Simulation summary

G0W0 with the Bethe-Salpeter equation (from r²SCAN) run on LiLa2HO3 (Immm) finished: G0W0-BSE energy of the first direct exciton = 4.29 eV, computed exciton binding energy included in the optical gap = 0.34 eV
G0W0 with the Wannier-Mott model (from r²SCAN) run on 2H-zinc(II) sulfide finished: G0W0-BSE energy of the first direct exciton = 3.68 eV
G0W0 with the Bethe-Salpeter equation (from r²SCAN) run on CaAlBO4 (Pnma) finished: G0W0-BSE energy of the first direct exciton = 7.72 eV, computed exciton binding energy included in the optical gap = 0.80 eV
G0W0 with the Bethe-Salpeter equation (from r²SCAN) run on Rb2Li2SnO4 (C2/m) finished: G0W0-BSE energy of the first direct exciton = 4.76 eV, computed exciton binding energy included in the optical gap = 0.73 eV
G0W0 with the Bethe-Salpeter equation (from r²SCAN) run on KLaMgMoO6 (P2_1/m) finished: G0W0-BSE energy of the first direct exciton = 3.21 eV, computed exciton binding energy included in the optical gap = 0.90 eV
G0W0 with the Bethe-Salpeter equation (from r²SCAN) run on CsPH2 (Amm2) finished: G0W0-BSE energy of the first direct exciton = 3.50 eV, computed exciton binding energy included in the optical gap = 0.72 eV
G0W0 with the Bethe-Salpeter equation (from r²SCAN) run on LiF·2H2O (I-42d) finished: G0W0-BSE energy of the first direct exciton = 9.25 eV, computed exciton binding energy included in the optical gap = 1.88 eV
G0W0 with the Bethe-Salpeter equation (from r²SCAN) run on lithium metaphosphate (LiPO3) (C2/c) finished: G0W0-BSE energy of the first direct exciton = 8.91 eV, computed exciton binding energy included in the optical gap = 1.18 eV
G0W0 with the Bethe-Salpeter equation (from r²SCAN) run on molybdic oxide (MoO3) (Pm) finished: G0W0-BSE energy of the first direct exciton = 2.52 eV, computed exciton binding energy included in the optical gap = 0.28 eV
G0W0 with the Bethe-Salpeter equation (from r²SCAN) run on Ca2WPN5 (P2) finished: G0W0-BSE energy of the first direct exciton = 3.14 eV, computed exciton binding energy included in the optical gap = 0.57 eV
G0W0 with the Bethe-Salpeter equation (from r²SCAN) run on LiLa2AsO6 (R-3) finished: G0W0-BSE energy of the first direct exciton = 6.82 eV, computed exciton binding energy included in the optical gap = 0.45 eV
G0W0 with the Bethe-Salpeter equation (from r²SCAN) run on calcite-type AlBO3 (R-3c) finished: G0W0-BSE energy of the first direct exciton = 8.27 eV, computed exciton binding energy included in the optical gap = 1.30 eV